Calculated properties

DFT-PBEsol gives the (11-20) face of Ba₂PtAl (#160) (8.9 Å thick film) an E_vac − EF of 2.66 eV.
DFT (r2SCAN) gives the (1 1 0) face of Hf₅NbFe₄ (#123) (6.6 Å thick film) an E_vac − EF of 4.43 eV.
DFT (r2SCAN) predicts that the (010) surface of Co3Si (Cmcm) (11.0 Å film) has an E_vac − EF of 4.80 eV.
r2SCAN+SOC predicts that the (11-20) face of BaMgPdAl (#160) (4.5 Å thick film) has an E_vac − EF of 3.11 eV.